First-principles data

[r2SCAN meta-GGA] Ba2BiPd6 (space group C2/m): average net Bader charge per Ba atom = 1.24 e, average net Bader charge per Pd atom = -0.43 e, average net Bader charge per Bi atom = 0.10 e
[r²SCAN+rVV10] ClFr4I3 (space group Cmmm): energy above the hull (EAH) = 70 meV atom⁻¹, mass density = 4.87 g/cm^3, formation energy with SOC = -1.797 eV/atom
[r²SCAN+U] F3OW (space group P212121): 5d orbital population per W atom (occupied states) = 3.1, occupied W 5d band center relative to the valence band maximum = -5.04 eV, 2p orbital population per O atom (occupied states) = 4.8, occupied O 2p band center relative to the valence band maximum = -4.50 eV, 2p orbital population per F atom (occupied states) = 5.5, occupied F 2p band center relative to the valence band maximum = -4.80 eV
[r2SCAN meta-GGA] CaCu4Sn2 (space group I4/mcm): average atomic basin volume of calcium from Bader analysis = 15.2 Å³, average atomic basin volume of copper from Bader analysis = 15.1 Å³, average atomic basin volume of tin from Bader analysis = 24.5 Å³